M06 predicts that the magnesium zirconium oxide Mg2ZrO4 (space group Pbam) has a calculated Eg (direct) of 6.304 eV.
HSE06 predicts that the platinum nitride PtN2 (space group Pa-3) has a calculated Eg (direct) of 2.931 eV.
HSE06+D3(BJ) gives SiSe2 (space group I-42d) a calculated Eg (direct) of 3.043 eV.
HSE06 predicts that ZnB2GeO6 (space group R-3) has a calculated Eg (direct) of 6.197 eV.
HSE06 gives the lead mercury sulfide Pb5HgS6 (space group P-3m1) a calculated Eg (direct) of 0.980 eV and an orientationally averaged effective hole mass (harmonic average) of 0.260 m0.
QSGW predicts that α-AgGaO2 (-1% uniaxial deformation along [11-20]) has a calculated Eg (direct) of 4.305 eV. As measured, unstrained AgGaO2 (β, cristobalite structure, Pna21) has a band gap of 2.18 eV.
HSE06 predicts that ZnAl4P4S (space group R3m) has a calculated Eg (direct) of 3.185 eV.
DD-r2SCANH predicts that In2Se5S (space group P1) (+2% axial strain along [001] at fixed cross-section) has a calculated Eg (direct) of 1.708 eV.